Simulation summary

Au4In3Sn3 (space group P3m1) by DFT-PBEsol -> E_form -0.2 eV atom⁻¹
InAl3P2As2 (space group Amm2), V_As^{0} (next to 2 Al and 2 In), 32-site supercell by MVS -> M_tot per cell 1 Bohr magnetons, maximum local spin moment 0.084 Bohr magnetons
MnBiS2Br(100) slab (space group C2/m), slab thickness = 12.5 Å by r2SCAN+rVV10 (remark: not the ground state) -> net magnetization 1.0 μ_B/atom
Lu2BiO2, (101) film, thickness ≈ 7 Å, indices referred to the ordered cell, La substituted for the outermost Lu by HSE12+SOC (remark: doubtful) -> vacuum work function 1.8 eV